Q: What does r2SCAN+rVV10 give for K4Np3ZrS8 in R-3m?
A: The formation energy is -1.88 eV/atom.

Task: estimate the r2SCAN+rVV10 result for thallium barium technetium bromide (Tl2BaTcBr8) in P2/m.
Answer: formation energy -1.13 eV/atom

Task: estimate the r2SCAN+rVV10 result for Cs6HCl3F2 in C2/m.
Answer: formation energy -2.15 eV/atom

Task: estimate the r2SCAN meta-GGA result for the Hf-Zr compound HfZr2 in Cmcm.
Answer: formation energy 0.01 eV/atom

Q: What does r2SCAN+rVV10 give for potassium gallium bromide (KGa3Br8) in C2/m?
A: The formation energy is -1.05 eV/atom.

Task: estimate the r2SCAN+rVV10 result for cesium thallium chloride (CsTl3Cl4) in Cmmm.
Answer: formation energy -1.45 eV/atom

Task: estimate the r2SCAN+U result for Na2VCl4 in Cmmm.
Answer: formation energy -1.89 eV/atom

Experiment gives CaSO4·2H2O (C2/c) a formation enthalpy of -2022.6 kJ/mol for CaSO4(H2O)2 (selenite (gypsum), single crystal, 298 K).
Q: What does r2SCAN+rVV10 give for CaSO4·2H2O in C2/c?
A: The formation energy is -1.74 eV/atom.